{"compound": "trigonal Ti2InN", "space_group": "P-3m1", "method": "r2SCAN meta-GGA", "remark": "the magnetic order is undecided", "magnetization M [μB per atom]": 0.0}
{"compound": "orthorhombic Sr2HfO4", "space_group": "Pbca", "method": "r2SCAN meta-GGA", "magnetization M [μB per atom]": 0.0}
{"compound": "SrNbO3F", "space_group": "Pna21", "method": "r2SCAN meta-GGA", "magnetization M [μB per atom]": 0.0}
{"compound": "trigonal Pt2TiS6", "space_group": "P-3m1", "method": "r2SCAN+rVV10", "magnetization M [μB per atom]": 0.0}
{"compound": "orthorhombic CsCa3Nb4O13", "space_group": "Pmc21", "method": "r2SCAN meta-GGA", "magnetization M [μB per atom]": 0.0}
{"compound": "trigonal Al3SbTe2", "space_group": "P3m1", "method": "r2SCAN+rVV10", "magnetization M [μB per atom]": 0.0}
{"compound": "Mg4SbTe2Br", "space_group": "I-42m", "method": "r2SCAN+rVV10", "magnetization M [μB per atom]": 0.0}
{"compound": "Co3N", "space_group": "P6322", "method": "r2SCAN meta-GGA", "magnetization M [μB per atom]": 0.0}
{"compound": "monoclinic Sr2Si3O8", "space_group": "P21/c", "method": "r2SCAN meta-GGA", "magnetization M [μB per atom]": 0.0}
{"compound": "Se48S7", "space_group": "C2", "method": "HSE06 hybrid DFT", "magnetization M [μB per atom]": 0.0}
{"compound": "Cu3Ga7Al4(NH3)4Te2Se16", "space_group": "C2", "method": "rev-vdW-DF2", "magnetization M [μB per atom]": 0.0}
{"compound": "tetragonal CsSc16N16", "space_group": "I4/mmm", "method": "r2SCAN meta-GGA", "magnetization M [μB per atom]": 0.0}
{"compound": "rhombohedral BaBi(BO3)(TeO3)", "space_group": "R3", "method": "r2SCAN meta-GGA", "magnetization M [μB per atom]": 0.0}
{"compound": "rhombohedral Pt2BiSb3", "space_group": "R-3", "method": "r2SCAN meta-GGA", "magnetization M [μB per atom]": 0.0}
{"compound": "rhombohedral NdMg2SbO6", "space_group": "R-3", "method": "r2SCAN meta-GGA", "remark": "4f moments left out", "magnetization M [μB per atom]": 0.0}
{"compound": "triclinic Ca2Cu6Pt7AuO24", "space_group": "P-1", "method": "r2SCAN+U", "remark": "the magnetic order is undecided", "magnetization M [μB per atom]": 0.1}
{"compound": "orthorhombic ordered LiGa0.5Al0.5O2", "space_group": "Imma", "method": "r2SCAN meta-GGA", "magnetization M [μB per atom]": 0.0}
{"compound": "orthorhombic Cs4NiPtAs4", "space_group": "Pnnm", "method": "r2SCAN meta-GGA", "magnetization M [μB per atom]": 0.0}
{"compound": "tetragonal LaCuAsO", "space_group": "P4/nmm", "method": "r2SCAN meta-GGA", "magnetization M [μB per atom]": 0.0}
{"compound": "Ti2W3N6", "space_group": "P63/mcm", "method": "r2SCAN meta-GGA", "magnetization M [μB per atom]": 0.2}
{"compound": "monoclinic Zr4O6(OH)4·H2O", "space_group": "Cc", "method": "r2SCAN meta-GGA", "magnetization M [μB per atom]": 0.0}
{"compound": "Zn3(AsO4)2", "space_group": "P21/c", "method": "r2SCAN meta-GGA", "magnetization M [μB per atom]": 0.0}
{"compound": "cubic KTiO(OH)3", "space_group": "P213", "method": "HSE06 hybrid DFT", "magnetization M [μB per atom]": 0.0}
{"compound": "TiMo3C3", "space_group": "Pmma", "method": "r2SCAN meta-GGA", "magnetization M [μB per atom]": 0.0}